Pd₄SrO₈ (R3̄m), at 600 K; r²SCAN; a-axis phonon thermal conductivity κph: 5.6 W/(m·K); κ_lat (b axis): 5.6 W/(m·K); phonon thermal conductivity parallel to c: 1.8 W/(m·K)
NiGaCr4S8 (F-43m), at 300 K; r²SCAN; phononic part of the thermal conductivity: 15 W/(m·K); phonon thermal conductivity of the isotopically pure crystal: 15 W/(m·K); lattice thermal conductivity κL for 100 nm grains: 7.2 W/(m·K); lattice thermal diffusivity: 7.2 mm²/s; CV/V: 2.10 MJ/(m³ K); heat-capacity-weighted anharmonic linewidth-to-frequency ratio in percent: 0.61